trigonal GaAlNAs (P3m1), As_{Ga}⁰, 36-atom supercell, elemental reference states by PBEsol => formation energy 1.72 eV